Computed values

formula	case	functional	Te-Sb bond length of the newly formed bond in the product [Å]	C-Ga bond length of the newly formed bond in the product [Å]
clean GaSb (110) facet	reaction Te(C2H5)2(g) → TeC2H5* + C2H5* (dissociative adsorption; TeC2H5 goes to the Sb atom and C2H5 to the Ga atom) at two bonded surface atoms (bare Ga and bare Sb), 1.58 nm² surface cell	r2SCAN+rVV10	2.90	2.01